## Zn4CsP2As [P4/mmm]
DFT-PBEsol results
B0: 42 GPa

## Al3N2As [P63mc]
DFT-PBEsol results
average volume per atom: 13.8 Å3/atom

## AlInP2 [R3m]
SevenNet-0 (machine-learned potential) results
remark: without LO-TO splitting
ω_max(Γ): 409 cm^-1

## In3P2Sb [Imm2]
r2SCAN+SOC results
remark: doubtful: it includes the strain energy of another functional's geometry
ΔEf: -0.30 eV/atom